Calculated properties

- [As(H3SiO4)(OH)2] dissolved in water, trigonal pyramidal, singlet, ligand bound by 1 O, protonated at O ×3; ligand, in any protonation state: silicate: B3LYP-D4/C-PCM with no outer waters As-O(ligand) coordination bond length 1.813 Å, shortest bond distance r(As–OH) 1.816 Å, longest As–O(hydroxide) bond length 1.836 Å